The (001) surface of Ti2ZnO in Cmcm (6.2 Å film) was studied in DFT-LDA, where its DOS near EF (about ±0.2 eV) equals 0.855 states/eV per atom.
The (001) face of tetragonal Sn4AgSb5 in I4/mmm (15.0 Å film) was studied in GGA-PBEsol, where its DOS near EF (about ±0.2 eV) equals 0.457 states/eV per atom.